Computed values

According to HSE06 hybrid DFT, orthorhombic NiSn4 (#69) has a volume per atom of 23.5 Å³/atom.

According to vdW-DF2, A15 Nb3Ir (remark: doubtful: it includes the strain energy of another functional's geometry) has a ΔE_f of -0.35 eV atom⁻¹.

At the EV93 level, hexagonal Ca3Mg3Zn2 (#189) shows a D(E) averaged from about 0.2 eV below to about 0.2 eV above E_F of 0.714 states/eV per atom.

At the r2SCAN meta-GGA level, PdPt5Ag2 (P2/m) shows a volume per atom of 15.6 Å³/atom.

At the DFT-LDA level, monoclinic Sn2GePb5 (#6) shows a D(E) averaged from about 0.2 eV below to about 0.2 eV above E_F of 0.223 states/eV per atom.

According to r2SCAN meta-GGA, hexagonal W2N (#194) has a D(E) averaged from about 0.2 eV below to about 0.2 eV above E_F of 0.572 states/eV per atom, a free-carrier plasma energy averaged over all directions of 5.540 eV, an ab-plane unscreened plasma frequency of 5.406 eV, a Drude plasma energy ħω_p along the c axis of 5.797 eV, a ρ × λ (directional average) of 8.589 10⁻¹⁶ Ω m² and a resistivity–mean free path product in the basal plane of 8.825 10⁻¹⁶ Ω m².

At the GW (G₀W₀@PBEsol) level, monoclinic Cs4Cu4Te3Se (#8) (uniaxial strain ∥ [100]: -1.5%) shows a calculated minimum direct energy gap of 2.465 eV.

At the HSE06 hybrid DFT level, rhombohedral Hf2PdTe3Se3 (#146) shows a calculated minimum direct energy gap of 0.986 eV.

According to r2SCAN meta-GGA, hexagonal Hf2Ti2Al3 (#191) has a ΔE_f of -0.46 eV atom⁻¹.

At the r2SCAN meta-GGA level, tetragonal HfNbO4 (#119) (pressurized to 8 GPa) shows a volume per atom of 13.0 Å³/atom.

At the optPBE-vdW level, orthorhombic Ta3Nb3Cd3Ag (#38) shows a volume per atom of 19.3 Å³/atom.

According to PET-MAD-S 1.6 (machine-learned potential), hexagonal Ti2SiN (#194) has a ΔE_f of -1.33 eV atom⁻¹.

At the DFT (PBEsol) level, tetragonal ScSi2TaO8 (#119) shows an elastic stiffness coefficient c13 of 152.4 GPa, an elastic stiffness coefficient c33 of 491.7 GPa, an elastic stiffness coefficient c44 of 109.4 GPa, a Voigt-Reuss-Hill Poisson ratio ν_VRH of 0.294, an aggregate compressional wave velocity V_P of 8.293 km/s and a shear sound speed (polycrystalline) of 4.477 km/s.

At the PET-OMAD-S+D3(BJ) (machine-learned potential) level, trigonal WMo3SSe7 (#156) (pressurized to 6 GPa) shows a lowest ω_opt(Γ) (< 0 if imaginary) of 31.33 cm-1.

According to DFT (PBEsol), tetragonal Ti4CuAg (#123) (in the unit cell of Ti4AuAg) (remark: without LO-TO splitting) has a top zone-centre optical mode of 273 cm-1.

According to MACE-MPA-0 (machine-learned potential), Y4VP2Se (P2/m) (remark: without LO-TO splitting) has a top zone-centre optical mode of 280 cm-1.

At the SevenNet-l3i5 (machine-learned potential) level, monoclinic Sr2Hf3O8 (#12) shows a Debye temperature Θ_D from the average sound velocity of 349.0 K.

According to HSE06 hybrid DFT, monoclinic Mg3ZnO4 (#6) has a calculated band gap E_g of 4.30 eV.

At the PET-MAD-S 1.6 (machine-learned potential) level, TlIn4I2Br3 (Imm2) shows a highest Γ-point phonon frequency of the simulation cell of 104.4 cm-1 and an energy of mixing ΔE_mix (reference states: TlIn4I5 and TlIn4Br5, both in space group Immm) of 6.915 meV per atom.

According to r2SCAN meta-GGA, rhombohedral Sr3Zn3Bi2AsH3 (#146) has a volume per atom of 21.2 Å³/atom.

According to DFT (PBEsol), monoclinic Fr2AsOCl3F2 (#8) has a highest Γ-point phonon frequency of the simulation cell of 830.2 cm-1 and an energy of mixing ΔE_mix (reference states: Fr2AsOF5 and Fr2AsOCl5, both in space group I4mm) of 11.61 meV per atom.

According to MACE-MPA-0 (machine-learned potential), Au3Tl2InO6 (C2/m) has a G_Hill of 28.42 GPa, a polycrystalline Young's modulus (Hill) of 77.90 GPa, a Voigt-Reuss-Hill Poisson ratio ν_VRH of 0.370, an aggregate compressional wave velocity V_P of 3.694 km/s, a shear sound speed (polycrystalline) of 1.676 km/s and a Debye temperature Θ_D from the average sound velocity of 220.7 K.

According to optB88-vdW, trigonal In3P2As (#164) (uniaxial strain ∥ [0001]: -1%) has a D(E) averaged from about 0.2 eV below to about 0.2 eV above E_F of 0.513 states/eV per atom.

According to HSE06 hybrid DFT, Ti4Cr (I4/m) (-3% biaxial strain in the (001) plane) has a calculated band gap E_g of 0.00 eV.

According to SevenNet-0 (machine-learned potential), trigonal CoNiCuAl3 (#156) ((11-20) biaxial strain, ε = +1.6%) has a volume per atom of 12.4 Å³/atom.

According to r²SCAN+rVV10, trigonal TcNiPdSe6 (#149) has a ΔE_f of -0.29 eV atom⁻¹.

According to r²SCAN+SOC, tetragonal CuPt4 (#87) ((001) biaxial strain, ε = -0.8%) has a volume per atom of 14.6 Å³/atom.

According to r²SCAN+D3(BJ), hexagonal CsZnAs (#194) has a ΔE_f of -0.56 eV atom⁻¹.

At the AM05+U+SOC level, monoclinic H4CuO2Br2 (#12) (remark: not the ground state; doubtful) shows a directionally averaged hole effective mass (harmonic mean) of 1.569 m_0.

According to LDA+U, triclinic AuSeO3 (#2) has a calculated minimum direct energy gap of 0.455 eV.

At the r2SCAN meta-GGA level, monoclinic Cs2Cd2SPo2 (#12) (+3% [001] uniaxial strain, lateral dimensions fixed) shows a lowest ω_opt(Γ) (< 0 if imaginary) of 31.29 cm-1.

According to HSE06 hybrid DFT, rhombohedral Li3SbS3Te (#160) (remark: doubtful) has a directionally averaged hole effective mass (harmonic mean) of 1.573 m_0.